{"compound": "PuRh2Si2", "space_group": "I4/mmm", "method": "r2SCAN", "heat of formation [eV/atom]": -1.1}